First-principles data

| compound | symmetry | case | method | theoretical widest gap near the Fermi level [eV] | theoretical gap between filled and empty levels [eV] | measured |
|---|---|---|---|---|---|---|
| Ga2 Se3 | C2/m, #12 | neutral native Se interstitial, periodic cell with 30 atoms | r2SCAN+D3(BJ) | 0.622 | 0.622 | undoped Ga2 Se3 (β, Cc): band gap 2.04 eV (77 K, indirect, electroabsorption) |